Q: What does HSE06 ΔSCF give for a Si atom (bonded to 1 C at 1.86 Å and 3 Si at 2.33 to 2.40 Å; bonded to the added C; 0.7 Å into the Si from the interface) at a Si dangling bond (backed by three Si, a model of the Pb1 centre) with added CH3 (charge 0; 0.5 Å into the amorphous SiO2 from the interface) in a stack of SiO2 layer on the (001) surface of silicon (remark: atoms' shifts narrowly missed their lab check; one small model of the interface; the frozen core made Si's shifts 12% too large in test molecules)?
A: The Si 2p binding energy minus its mean over interior atoms of the silicon without the defect is 0.06 eV.